1. Cd2Hg2SeTe3 (space group P3m1), 4 + 4 superlattice: SevenNet-l3i5+D3(BJ) (machine-learned potential) volume 33.6 Å³ per atom
2. rubidium zirconium bromide (Rb2ZrBr6) (space group Fm-3m): DFT (PBEsol) volume 33.2 Å³ per atom
3. ZrNbMo2Si2 (space group Pmn21): DFT (r2SCAN) volume 16.1 Å³ per atom
4. In2Al2N3P (space group R3m): DFT (PBEsol) volume 14.7 Å³ per atom